formula & space group & system & method & remark & result \\
\hline
CoNiZnGe & F-43m, no. 216 & neutral antisite Ge on the Co sublattice, supercell of 32 atoms & r2SCAN+rVV10 & doubtful & net spin magnetisation per cell 9.678 Bohr magnetons \\
AgNCO & P2$_1$/m, no. 11 & Sb atom occupying an Ag lattice site, substituted fraction x = 1/8 & r2SCAN+D3(BJ) & - & net spin magnetisation per cell 2 Bohr magnetons; largest single-site spin moment (m$_{max}$) 0.479 Bohr magnetons \\
RbSbS2 & P-1 & P substituting for S (site 3 of 4), 1 in 16 & r2SCAN & - & net spin magnetisation per cell 1 Bohr magnetons; largest single-site spin moment (m$_{max}$) 0.393 Bohr magnetons \\
Ba6HfO8 & Fm-3m & neutral Ba interstitial, 30-atom cell & HSE06 & doubtful & net spin magnetisation per cell 0.500 Bohr magnetons; largest single-site spin moment (m$_{max}$) 0.100 Bohr magnetons \\
Ge$_2$As$_2$Te$_5$ & P-3m1, no. 164 & Nb atom occupying an As lattice site, substituted fraction x = 1/8 & rev-vdW-DF2 & - & net spin magnetisation per cell 1.995 Bohr magnetons; largest single-site spin moment (m$_{max}$) 1.135 Bohr magnetons \\
LuVO$_4$ & C2/c, no. 15 & Rh atom occupying a Lu lattice site, substituted fraction x = 1/4 & r2SCAN & - & net spin magnetisation per cell 4 Bohr magnetons; largest single-site spin moment (m$_{max}$) 2.663 Bohr magnetons \\
MnPt$_3$O$_6$ & Cmmm, no. 65 & neutral Pt vacancy (6-fold site), supercell of 30 atoms & r2SCAN & not the ground state & net spin magnetisation per cell 11 Bohr magnetons \\
La4Ti3O12 & R-3 & Au substituting for Ti (site 1 of 2), 1 in 6 & PBEsol & - & net spin magnetisation per cell 1 Bohr magnetons; largest single-site spin moment (m$_{max}$) 0.322 Bohr magnetons \\
P$_4$N$_6$O & Pnnm, no. 58 & Se atom occupying a N lattice site (3-fold site), substituted fraction x = 1/24 & rev-vdW-DF2 & - & net spin magnetisation per cell 1 Bohr magnetons; largest single-site spin moment (m$_{max}$) 0.204 Bohr magnetons \\
CdZn5O6 & C222 & neutral Zn vacancy (site 2 of 3), 24-atom cell & r2SCAN & - & net spin magnetisation per cell 1.999 Bohr magnetons; largest single-site spin moment (m$_{max}$) 0.402 Bohr magnetons \\
CaMgAsO4F & C2/c & Sn substituting for As, 1 in 4 & LDA & - & net spin magnetisation per cell 1 Bohr magnetons; largest single-site spin moment (m$_{max}$) 0.502 Bohr magnetons \\
ZnIn$_2$MnO$_6$ & R3, no. 146 & Ge atom occupying an In lattice site (site 1 of 2), substituted fraction x = 1/8 & AK13 & - & net spin magnetisation per cell 13 Bohr magnetons; largest single-site spin moment (m$_{max}$) 3.282 Bohr magnetons \\
trirutile Ta$_2$VO$_6$ & - & In atom occupying a vanadium lattice site, substituted fraction x = 1/4 & r2SCAN & not the ground state; doubtful: the moment doesn't fit the electron count, so bands are partly filled on this k-mesh & net spin magnetisation per cell 8.865 Bohr magnetons; largest single-site spin moment (m$_{max}$) 2.238 Bohr magnetons \\
chalcopyrite ZnGeP$_2$ & - & Ir atom occupying a Ge lattice site, substituted fraction x = 1/8 & PBEsol & doubtful: the moment doesn't fit the electron count, so bands are partly filled on this k-mesh & net spin magnetisation per cell 0.775 Bohr magnetons; largest single-site spin moment (m$_{max}$) 0.178 Bohr magnetons \\
In4AlP2As3 & Cm & neutral In vacancy (site 1 of 4), 30-atom cell & r2SCAN+rVV10 & doubtful: the moment doesn't fit the electron count, so bands are partly filled on this k-mesh & net spin magnetisation per cell 2.131 Bohr magnetons; largest single-site spin moment (m$_{max}$) 0.349 Bohr magnetons \\
InAl$_2$P$_2$As & Cm, no. 8 & neutral Al vacancy (next to 2 As and 2 P), supercell of 36 atoms & PBEsol & doubtful: the moment doesn't fit the electron count, so bands are partly filled on this k-mesh & net spin magnetisation per cell 0.675 Bohr magnetons; largest single-site spin moment (m$_{max}$) 0.097 Bohr magnetons \\